According to r²SCAN+rVV10, monoclinic TiMn₂S₆ [C2/m] has a maximum site-projected spin moment of 3.066 μB.

At the DFT-HSE06 level, monoclinic MgMnBi₂S₄Cl₂ [C2/m] (remark: not the ground state) shows a maximum site-projected spin moment of 4.549 μB.